DFT results

Mn1 Ni1 P1 (010) [Pnma], d_slab = 5.2 Å by DFT (LDA) -> net magnetic moment μ 1.14 μB/atom
In3P2As [I-4m2] by DFT-HSE06 -> theoretical max. energy gap near EF 0.983 eV, theoretical energy gap between occupied and unoccupied states 0.983 eV
La1 Y1 (11-20) [R3m], d_slab = 7.4 Å by rev-vdW-DF2 (remark: doubtful: it includes the strain energy of another functional's geometry) -> γ_surf 1.03 J m⁻²
Os1 Sb1 Se1 (100) [P2_1/c], d_slab = 11.7 Å by DFT-PBE -> IP 4.68 eV